r²SCAN+rVV10 run on adsorbed SiF4 on fluorinated monoclinic-phase HfO2(001) with a bridging F density of 7.6 nm⁻², coverage 0.95 per nm², reacted: split into SiF3 (on Hf and O) and F (on Hf), 1 Si-F bond opened (remark: not checked against measurements; one of several forms of this termination; the surface is metastable, as it has a lower form; other products may be lower) finished: ΔE_ads, reactive, from the gas phase (exothermic < 0) = -1.59 eV